Calculated properties

Compound	Space group	Theory	Result
LaAg₃Si₂	P6/mmm	PET-OMAD-S (machine-learned potential)	shear modulus (Hill average) 23.89 GPa; Young's modulus (Hill average) 65.99 GPa; elastic constant C11 116.6 GPa; elastic constant C12 80.48 GPa; elastic constant C13 71.51 GPa; elastic constant C33 158.5 GPa
HfRh3	Pm-3m	DFT-PBE	formation energy -0.73 eV per atom